At the PBE level, trigonal Sc$_{2}$InN$_{3}$ [P$\bar{3}$m1] shows a hole mass (harmonic mean over directions) of 0.411 m_e.

According to mBJ, Al4Se3S [P3m1] (on the lattice of Ga4Se3S) has a hole mass (harmonic mean over directions) of 0.619 m_e.

According to revTPSS, trigonal MgPb$_{2}$S$_{2}$Se [P3m1] has a hole mass (harmonic mean over directions) of 0.688 m_e.

At the r²SCAN+D3(BJ) level, a 2D slab of Ga$_{4}$SeS$_{3}$ (uniaxial strain of +1.6% in the sheet plane, transverse to the shortest primitive vector, no Poisson relaxation) (remark: doubtful) shows a hole mass (harmonic mean over directions) of 2.475 m_e.

At the WC level, 18R-ZnS (under uniaxial strain of +0.5% in the [0001] direction) shows a hole mass (harmonic mean over directions) of 0.397 m_e. In experiments on unstrained ZnS (phase not stated), the hole mass is 0.57 m_e (average weighted mass).

According to PBEsol, trigonal SiC [P3m1] has a hole mass (harmonic mean over directions) of 0.567 m_e. Experiment gives SiC (4H, P63mc) a hole mass of 1 m_e (300 K).

At the r2SCAN level, tetragonal YGa$_{2}$AlN$_{4}$ [I$\bar{4}$m2] shows a hole mass (harmonic mean over directions) of 0.378 m_e.

According to PBE, Pb4Se3Te [C2/m] (+1.5% biaxial strain in the (100) plane, other dimensions held) (remark: doubtful: the gap is so narrow that the bands may be inverted) has a hole mass (harmonic mean over directions) of 0.099 m_e.

According to PBE+D3(BJ), rhombohedral CdInAlO$_{4}$ [R3m] has a hole mass (harmonic mean over directions) of 2.588 m_e.

At the PBEsol level, wurtz-stannite Li$_{2}$CdSnS$_{4}$ shows a hole mass (harmonic mean over directions) of 0.739 m_e.

According to PBEsol, InAuS3 [C2/c] (+1.2% biaxial strain in the (100) plane) has a hole mass (harmonic mean over directions) of 1.628 m_e.

According to PBE, CaF2 [Fm-3m] has a hole mass (harmonic mean over directions) of 2.038 m_e.

At the GLLB-SC level, a sheet of PbSnO2 (+3.2% biaxial strain in its plane) shows a hole mass (harmonic mean over directions) of 4.394 m_e.

At the vdW-DF-C09 level, trigonal CdZnS$_{2}$ [P3m1] shows a hole mass (harmonic mean over directions) of 0.459 m_e.

At the r²SCAN+rVV10 level, monoclinic Si$_{3}$Ge$_{3}$N$_{8}$ [Cc] shows a hole mass (harmonic mean over directions) of 1.466 m_e.

According to r2SCAN, cubic Na$_{6}$AsPO$_{8}$ [P23] (at 5 gigapascals) (remark: doubtful) has a hole mass (harmonic mean over directions) of 4.305 m_e.

At the PBE level, WSe3 [P-421m] shows a hole mass (harmonic mean over directions) of 1.537 m_e.

At the PBE level, monoclinic TaIrO$_{4}$ [P2$_{1}$/c] (remark: doubtful: the gap is so narrow that the bands may be inverted) shows a hole mass (harmonic mean over directions) of 1.057 m_e.

According to PBE, MgTi2P2O10 [P21/c] (+2.25% shear strain between [010] and [100]) has a hole mass (harmonic mean over directions) of 2.766 m_e.

At the LDA level, rhombohedral perovskite LaGaO$_{3}$ (under uniaxial strain of -0.75% in the [0001] direction) (remark: doubtful) shows a hole mass (harmonic mean over directions) of 1.312 m_e.

According to r2SCAN, Lu$_{2}$Hf$_{2}$O$_{7}$ pyrochlore (remark: doubtful) has a hole mass (harmonic mean over directions) of 0.783 m_e.

At the PBEsol level, monoclinic Cu$_{2}$Al$_{2}$Se$_{3}$Te [C2] (under uniaxial strain of +1.6% in the [100] direction) shows a hole mass (harmonic mean over directions) of 0.304 m_e.

At the r2SCAN level, trigonal Cd$_{5}$HgS$_{3}$Se$_{3}$ [P3m1] shows a hole mass (harmonic mean over directions) of 0.246 m_e, a shear modulus (Hill average) of 15.75 GPa, a Young's modulus (Hill average) of 43.15 GPa, an elastic constant C11 of 81.68 GPa and an elastic constant C12 of 44.34 GPa.

At the PBE level, trigonal SnSiC$_{2}$ [P3m1] shows a hole mass (harmonic mean over directions) of 0.457 m_e.

According to non-SCC DFTB+LJ (tight binding), h-BN (ε$_{biax}$ = +2% in the (0001) plane, all other strains zero) (remark: doubtful) has a hole mass (harmonic mean over directions) of 1.032 m_e.

According to r²SCAN+D3(BJ), Sb4S3Se3 [Pm] (+1% uniaxial strain along [010]) has a hole mass (harmonic mean over directions) of 0.846 m_e.

According to PBE, alpha-BiFeO$_{3}$ (-2.25% equibiaxial strain in (0001)) (remark: doubtful) has a hole mass (harmonic mean over directions) of 2.393 m_e.

At the PBE+D3(BJ) level, monoclinic MgZnCl$_{4}$ [P2/m] (remark: doubtful) shows a hole mass (harmonic mean over directions) of 1.913 m_e.

At the r²SCAN+rVV10 level, rhombohedral GeBiSbSe$_{4}$ [R3m] shows a hole mass (harmonic mean over directions) of 0.327 m_e.

At the TASK level, orthorhombic ZrSnO$_{4}$ [Cmmm] shows a hole mass (harmonic mean over directions) of 1.942 m_e.

According to GLLB-SC, triclinic Li$_{3}$Te$_{4}$TaO$_{12}$ [P1] has a hole mass (harmonic mean over directions) of 2.992 m_e.

According to r2SCAN, orthorhombic YAlO$_{3}$ [Imma] (under uniaxial strain of -1.5% in the [100] direction) (remark: doubtful) has a hole mass (harmonic mean over directions) of 0.983 m_e.